DFT results

the aqueous cleavage of the Al-O bond of [AlF2(H2O)3-OH2]⁺ by water, 3 further explicit waters, in pure water, water exchange | ωB97M-V/SMD//B3LYP-D4 (remark: this method missed its lab check; ωB97M-V's barriers on metals are below measured ones) | gas-phase ΔEel part of the activation Gibbs energy at 25 °C: 98.0 kJ/mol | continuum solvation term of the activation Gibbs energy ΔG‡ at 25 °C: -56.3 kJ/mol | ΔZPE‡ at 25 °C: -2.5 kJ/mol | thermal enthalpy component of the free energy barrier at 25 °C: -0.2 kJ/mol | activation entropy term −TΔS‡ at 25 °C: -0.9 kJ/mol
baddeleyite-type HfO2, Si-Si pair (SiHf–SiHf), net magnetization 0 μB (q = 0), 1 μB (q = -1) | HSE06 hybrid DFT (remark: one charge is never the lowest (negative U); from an extrapolated curve; such values missed their lab check) | structural relaxation energy of the q = -1 state from the atomic positions of the q = 0 state: 2.52 eV
Ta_Ge-doped rutile-type GeO2 (P42/mnm) at 6.25% Ge-site occupancy (2.2×10^21 cm^-3), neutral dopants in a periodic supercell, undoped r2SCAN lattice parameters, without SOC | r2SCAN meta-GGA (remark: not checked against measurements; one dopant per cell can't show mixed charge states; dopant states pin the Fermi level, so the carrier count is an estimate) | number of free electrons donated by each dopant atom: 0.08
amorphous In-Zn oxide (In:Zn = 1:2), Zn atom (bonded to 4 O; 2.45 Å from the defect) at interstitial H (charge +1; as a hydroxyl; nearest metals Zn at 2.3 Å, Zn at 2.4 Å, Zn at 2.5 Å, In at 2.6 Å and Zn at 2.7 Å) | r2SCAN meta-GGA (remark: not checked against measurements; a learned potential made the glass; includes a lasting rearrangement of the glass; without the cell's charged background, about 0.2 eV higher per unit of positive charge; with the core hole its sign may differ) | initial-state chemical shift of the Zn 1s binding energy from its mean in the defect-free film: -0.02 eV | initial-state contribution to the Zn 1s binding energy shift, referenced to the same atom with no defect present: 0.09 eV
a-SiO2 terminated by OH at an areal density of 4.1 nm⁻², band of the antisymmetric C-H stretch of CH3 bonded to N (the 3rd highest in wavenumber of 3 such; one mode per cell) at the reacting site before the step O-H* + (O)2Hf(NEtMe)2* → (O)3Hf(NEtMe)* + HNEtMe (earlier: Hf(NEtMe)4 binds at O-H and loses NEtMe as HNEtMe, then the grafted group loses NEtMe as HNEtMe to another O-H), in-plane cell area of 1.5 nm² | DFT (PBEsol) (remark: not checked against measurements; one small patch, and a learned potential made the glass) | IIR per cell (E ⊥ surface): 0.9 km/mol
InGaZnO4:B (R3m, 25% substitution on the Zn site, [B] = 3.1×10²¹ cm⁻³), ordered uncharged dopants of point symmetry m, crystal with separate gallium and zinc layers, r2SCAN-optimized lattice of the undoped material, spin-orbit effects ignored | HSE06 on r²SCAN geometries (remark: not checked against measurements; the host is distorted throughout the cell; another form is close in energy, and other methods may prefer it) | Fermi level relative to the conduction band minimum in the rigid-band model of the undoped host with the same number of electrons: 2.006 eV | rigid-band DOS at EF of the host at the same n-type carrier concentration: 3.2e+21 per eV per cm³
InGaZnO4 in P2/m, Tc on Ga's site, Ga and Zn ordered in rows, charge +1, spin 3/2, about Cs symmetry, nucleus: Ga with 5 O at 1.86 to 2.21 Å, 3.41 Å from the atom with the most spin, mean of 2 alike | DD-PBE0 on HSE06 geometries | ⁶⁹Ga quadrupole coupling constant: 13.6 MHz | site spin magnetisation (Voronoi-cell integration): 0.012 electrons
fluorinated MgO(111), with 13.1 bridging F per nm², band of the antisymmetric Mg-F stretch of F bonded to three Mg (mixed with the Mg-F stretch of F bonded to three Mg; motion of the slab's own bonds; 15 modes per cell), in-plane cell area of 0.9 nm² | r²SCAN+rVV10 (remark: such values missed their lab check in r2SCAN+rVV10) | harmonic vibrational frequency of the band's lowest mode: 410 cm^-1 | highest harmonic frequency in the band: 461 cm^-1